r2SCAN predicts that the (1 0 0) surface of monoclinic ordered PdTeSe0.5S0.5 (P2_1, #4) (d_slab = 12.2 Å) has a DOS within ~0.2 eV of EF of 0.390 states/eV per atom. r2SCAN predicts that the (110) surface of Mg4La5Al (P4/mmm) (10.9 Å film) has a DOS within ~0.2 eV of EF of 0.946 states/eV per atom. r2SCAN predicts that the (11-20) surface of rhombohedral AgCo2Cu (R-3m, #166) (d_slab = 6.5 Å) has a DOS within ~0.2 eV of EF of 0.587 states/eV per atom, an electron spin polarization in an energy window around EF of -47.59 % and a max. atomic spin moment ms of 2.084 μ_B. LDA gives the (1 1 0) surface of tetragonal PtTa (P4/nmm, #129) (d_slab = 7.1 Å) (remark: doubtful) a DOS within ~0.2 eV of EF of 0.719 states/eV per atom. rev-vdW-DF2 predicts that trigonal MoTa2Ti6 (P-3, #147) has a DOS within ~0.2 eV of EF of 1.078 states/eV per atom. r2SCAN gives the (10-10) surface of Bi2SbTe (R-3m) (5.3 Å film) (remark: doubtful) a DOS within ~0.2 eV of EF of 0.254 states/eV per atom. PBEsol predicts that the (1 1 0) surface of tetragonal ordered Mg0.8Zn0.2Cu (P4/mmm, #123) (d_slab = 6.5 Å) (remark: doubtful) has a DOS within ~0.2 eV of EF of 0.316 states/eV per atom. HSE06 gives the (1 1 0) surface of tetragonal InSe4Y5 (I4/m, #87) (d_slab = 12.9 Å) a DOS within ~0.2 eV of EF of 0.318 states/eV per atom. HSE06 gives the (0001) surface of rhombohedral HfPd3 (R-3m, #166) (d_slab = 11.5 Å) a DOS within ~0.2 eV of EF of 0.170 states/eV per atom. r2SCAN-L gives tetragonal AlZr4 (I4/m, #87) a DOS within ~0.2 eV of EF of 1.259 states/eV per atom. HSE06 gives tetragonal B2CNi2Sc (I4/mmm, #139) a DOS within ~0.2 eV of EF of 0.432 states/eV per atom. r2SCAN predicts that the (0 0 1) surface of orthorhombic Mg2RhSr (Cmcm, #63) (d_slab = 8.0 Å) has a DOS within ~0.2 eV of EF of 0.538 states/eV per atom. r2SCAN gives the (1 0 0) surface of tetragonal BaCa4Sr8 (I4/m, #87) (d_slab = 22.1 Å) a DOS within ~0.2 eV of EF of 1.280 states/eV per atom. r2SCAN gives the (1 1 0) surface of cubic HgPd (P2_13, #198) (d_slab = 11.0 Å) a DOS within ~0.2 eV of EF of 0.330 states/eV per atom. PBEsol predicts that tetragonal Ge2Pd2Tb (I4/mmm, #139) has a DOS within ~0.2 eV of EF of 1.833 states/eV per atom, an electron spin polarization in an energy window around EF of -71.61 % and a max. atomic spin moment ms of 5.859 μ_B. When Ge2Pd2Tb (I4/mmm) is measured, the ordered moment is 8.4 μB (for Tb). PBEsol predicts that a slab cut parallel to the (10-11) plane of Ag6Mg8Sn (thickness t ≈ 13 Å (ordered-cell indices)) has a DOS within ~0.2 eV of EF of 0.409 states/eV per atom. r2SCAN+D3(BJ)+SOC gives tetragonal ordered Sn0.25Ge0.75 (I-42d, #122) a DOS within ~0.2 eV of EF of 0.008 states/eV per atom. r2SCAN+rVV10 predicts that monoclinic CoNi2 (C2/c, #15) has a DOS within ~0.2 eV of EF of 0.888 states/eV per atom, an electron spin polarization in an energy window around EF of -68.93 % and a max. atomic spin moment ms of 2.012 μ_B. PBEsol predicts that a slab cut parallel to the (100) plane of As2PdZr (film thickness ~8 Å, plane indexed on the ordered lattice, Zn replacing the outermost Pd atoms) has a DOS within ~0.2 eV of EF of 0.513 states/eV per atom. PBEsol predicts that the (0 0 1) surface of monoclinic CoIr3Ru (C2/m, #12) (d_slab = 10.1 Å) has a DOS within ~0.2 eV of EF of 1.213 states/eV per atom, an electron spin polarization in an energy window around EF of -0.54 % and a max. atomic spin moment ms of 1.340 μ_B. PBEsol predicts that the (0 1 0) surface of orthorhombic Au4MgTi (Cmmm, #65) (d_slab = 8.6 Å) has a DOS within ~0.2 eV of EF of 0.835 states/eV per atom. r2SCAN gives the (110) surface of ScAg4 (I4/m) (9.2 Å film) a DOS within ~0.2 eV of EF of 0.554 states/eV per atom. PBEsol predicts that the (1 1 0) surface of tetragonal MgRh2Ta (P4/mmm, #123) (d_slab = 8.6 Å) has a DOS within ~0.2 eV of EF of 0.605 states/eV per atom. r2SCAN+rVV10 predicts that tetragonal CoTa2 (I4/mcm, #140) has a DOS within ~0.2 eV of EF of 0.819 states/eV per atom. HISS predicts that the (1 0 0) surface of tetragonal C4TaZr4 (I4/m, #87) (d_slab = 10.9 Å) has a DOS within ~0.2 eV of EF of 0.340 states/eV per atom. HISS gives monoclinic Mo2ReSSe5 (Cm, #8) a DOS within ~0.2 eV of EF of 0.381 states/eV per atom. vdW-DF3-opt1 gives orthorhombic AgW7 (Cmmm, #65) a DOS within ~0.2 eV of EF of 0.502 states/eV per atom. r2SCAN+SOC gives the (1 0 0) surface of orthorhombic BCU (Cmcm, #63) (d_slab = 7.2 Å) a DOS within ~0.2 eV of EF of 1.477 states/eV per atom. PBEsol predicts that the (0 0 1) surface of B19 IrW (Pmma, #51) (d_slab = 4.8 Å) has a DOS within ~0.2 eV of EF of 0.934 states/eV per atom. LDA predicts that a slab cut parallel to the (001) plane of Ga2NbV2 (thickness ≈ 10 Å, indexed as {110} in the underlying tetragonal cell, W substituted for the outermost V) has a DOS within ~0.2 eV of EF of 0.964 states/eV per atom. PBEsol predicts that the (1 0 0) surface of monoclinic In3Mg8 (C2/m, #12) (d_slab = 9.6 Å) (remark: doubtful) has a DOS within ~0.2 eV of EF of 0.565 states/eV per atom. PBEsol predicts that tetragonal Ca5In4Zn (P4/mmm, #123) has a DOS within ~0.2 eV of EF of 0.481 states/eV per atom, a G_VRH of 18.65 GPa, an E_Hill of 48.11 GPa, an elastic stiffness coefficient c11 of 49.57 GPa, an elastic stiffness coefficient c12 of 27.27 GPa and an elastic stiffness coefficient c13 of 36.47 GPa.